Compound	System	Functional	a [angstrom]	b [angstrom]	avg. NN distance rNN [angstrom]	Distance between the outermost atomic planes [angstrom]
Ni4Al	(001) film, roughly 7 angstroms thick	GGA-PBEsol	5.518	7.804	2.426	5.360